Calculated properties

Hf6P3Se4S2 in C2/m, monoclinic by PET-OMat-S (machine-learned potential) (remark: doubtful: it includes the strain energy of another functional's geometry) -> energy of mixing from Hf2PSe2 and Hf2PS2 in the R-3m structure -0.394 meV/atom